Within DFT-HSE06, SnRb2H5F (space group I4mm, tetragonal) (under uniaxial strain of +2.25% in the [100] direction, other dimensions fixed) is found to have a calculated band gap of 3.0 eV.